fluorinated (-111) facet of m-HfO2 carrying 18.3 F per square nanometre, reaction HfCl3* + F* + HCl(g) → HfCl4* + HF(g) at a top Hf atom (originally bonded to already come out onto the surface, 6.3 Å from its site, and has 6 F), rebuilt surface, 1.31 nm² simulation cell by HSE06-D3(BJ)//r²SCAN+rVV10 (remark: not checked against measurements; a state may be metastable; includes a rearrangement of the surface; the surface has many rebuilt forms, and lower ones may exist; the surface is metastable, as it has a lower form) → reaction energy of the ligand's uptake 0.36 eV
cyclo[C(CH(CH3)2)CH2CH2C(CH3)CHCH]/Ru(0001) adsorption system by r²SCAN+rVV10//rev-vdW-DF2 (remark: the same calculation in rev-vdW-DF2 missed its lab check) → adsorption energy (negative if bound) -2.97 eV, formation energy (against CH4(g) and H2(g)) 6.85 eV